DFT results

CeAu2Al2 (space group P4/nmm)
functional: r²SCAN
computed band-gap energy: 0.00 eV